DFT results

HSE06 hybrid DFT predicts that polar orthorhombic (Pca21) Hf0.5Zr0.5O2 with Lu on 18.8% of the cation sites and compensating vacancies on 4.69% of the O sites (stress-free, one quasi-random Hf13Zr13Lu6O61 cell) (remark: not checked against measurements; the polar phase is strongly distorted) has a VRH bulk modulus of 206 GPa and a shear modulus (Voigt–Reuss–Hill average) of 90 GPa.
CCSD(T)//ωB97X-D3(BJ) gives gaseous S2F2 (name: disulfur difluoride) (remark: not checked against measurements) a vertical detachment energy (VDE) of the anion of 3.09 eV.